Simulation summary

## Ti2MoIrSi4 (space group Pm)
DFT-PBE results
remark: doubtful: the average over energy may be far from the value at the Fermi level itself, and can even change the other way
density of states within about 0.2 eV of the Fermi level: 0.546 states/eV per atom

## NiAs-type NiTe (space group P63/mmc), -2% uniaxial strain along [0001]
DFT-PBEsol results
density of states within about 0.2 eV of the Fermi level: 0.602 states/eV per atom
energy relative to the unstrained cell: 3.027 meV/atom
uniaxial stress, positive in tension: -2.708 GPa

## rhombohedral Nb₃Ta₃PtAl (space group R3), at the lattice parameters of Nb₃Mo₃PtAl
SCAN results
density of states within about 0.2 eV of the Fermi level: 1.165 states/eV per atom

## orthorhombic CrGe₂S₃ (space group Immm), under uniaxial strain of +2.4% in the [001] direction
r²SCAN+rVV10 results
density of states within about 0.2 eV of the Fermi level: 0.248 states/eV per atom
spin polarisation near the Fermi level: 99.71 %
largest spin moment on one atom: 3.709 μB